DFT results

[r²SCAN on HSE06 geometries] polar orthorhombic hafnium dioxide (No. 29), Ta–Al complex (Ta_Hf–Al_Hf), charge -1, spin 1/2, about C1 symmetry, nucleus: O with 1 Ta at 2.04 Å and 2 Hf at 2.10 to 2.15 Å, 2.04 Å from the atom with the most spin (remark: the electron may be partly the host's own): e²qQ/h for ¹⁷O = 2.52 MHz, spin density integrated over the atom's Voronoi cell = 0.044 electrons